Calculated properties

* CuBr [P63/mmc]: MS2 structural energy difference relative to the Pa-3 form -0.80 meV/atom
* columbite-type SnO2: rigid-ion Morse (force field) structural energy difference relative to the Pa-3 form -109.0 meV/atom
* HfO2 [Pbcn]: DFT (PBE) (remark: doubtful: it includes the strain energy of another functional's geometry) structural energy difference relative to the Pa-3 form -131.7 meV/atom
* HAlO2 [Pmn21]: DFT (PBEsol) structural energy difference relative to the Pa-3 form -136.5 meV/atom